HSE06 predicts that C12H15ClN2O5 (P-1) has a calculated band gap of 4.3 eV.
HSE06 gives Na2BrCl (R-3m) a calculated band gap of 5.5 eV.
r²SCAN gives ZrCuSr2S5 (Cmc21) a bulk modulus of 54 GPa.
r²SCAN+rVV10 predicts that C17H15NNiO5S (P-1) has a mean Bader basin volume (N) of 11.3 Å³, a mean Bader basin volume (H) of 6.5 Å³, a mean Bader basin volume (Ni) of 9.0 Å³, a mean Bader basin volume (C) of 9.8 Å³, a mean Bader basin volume (O) of 15.3 Å³ and a mean Bader basin volume (S) of 23.4 Å³.
r²SCAN predicts that Rb3TlZn2F8 (P-3m1) has an electrons per atom (filled shells, Rb 4p) of 6.0, a band centre from the valence band top (filled shells, Rb 4p) of -9.27 eV, an electrons per atom (filled shells, Tl 6s) of 1.8, a band centre from the valence band top (filled shells, Tl 6s) of -2.12 eV, an electrons per atom (filled shells, Tl 6p) of 0.4 and a band centre from the valence band top (filled shells, Tl 6p) of -3.95 eV.
r²SCAN gives Zn5Ir2Sr5 (C2/m) an elastic constant (C11) of 54.7 GPa, an elastic constant (C12) of 23.5 GPa, an elastic constant (C13) of 15.6 GPa, an elastic constant (C22) of 67.2 GPa, an elastic constant (C23) of 21.7 GPa and an elastic constant (C33) of 58.1 GPa.
HSE06 predicts that Ba2CuSn2F14 (C2/c) has a calculated band gap of 5.3 eV.
r²SCAN gives AuPdCaGe (P4/nmm) a density of 8.59 g/cm³.
r²SCAN+rVV10 gives NaRb3Cs2Cl6 (C2/m) an electron mass (at 4° from the normal to the ab plane) of 0.43 m_e, an electron mass (at 4° from a) of 0.44 m_e and an electron mass (along b) of 0.45 m_e.
r²SCAN+U predicts that Mn2BiTlO6 (R3) has an electrons per atom (filled shells, Tl 6s) of 0.9, a band centre from the valence band top (filled shells, Tl 6s) of -6.83 eV, an electrons per atom (filled shells, Tl 6p) of 0.7, a band centre from the valence band top (filled shells, Tl 6p) of -4.72 eV, an electrons per atom (filled shells, Bi 6s) of 1.8 and a band centre from the valence band top (filled shells, Bi 6s) of -9.38 eV.
HSE06 predicts that TaAlCa2O6 (C2/m) has a calculated band gap of 5.5 eV.
r²SCAN+rVV10 gives Li2NaI2Br (Cmc21) an electron density of states mass of 0.37 m_e, an effective density of conduction states at 300 K of 5.7e+18 per cm³, a distance to the next conduction band of 1.29 eV, a hole mass of 2.7 m_e, a hole density of states mass of 5.1 m_e and an effective density of valence states at 300 K of 2.9e+20 per cm³.